Formula & Symmetry & Case & Functional & Remark & Enthalpy relative to the R-3c structure [meV/atom] \\
\hline
LiNbO3 & Cc & at 12 GPa & GGA-PBE & doubtful: it includes the strain energy of another functional's geometry & -39.83 \\
NbLiS$_{3}$ & Cc & at 16 GPa & PET-OMAD-S (machine-learned potential) & - & -143.3 \\
Y2O3 & R3m & at 2 GPa & SevenNet-0 (machine-learned potential) & - & 77.93 \\
perovskite lanthanum lutetium oxide & - & at 4 GPa & PBEsol+D3 & - & -52.13 \\
scandia & R3m & at 4 GPa & AM05 & - & 117.4 \\
yttrium orthoaluminate & Imma & at 2 GPa & WC & - & -2.23 \\
CuBiS3 & R3c & at 6 GPa & GGA-PBEsol & - & -205.1 \\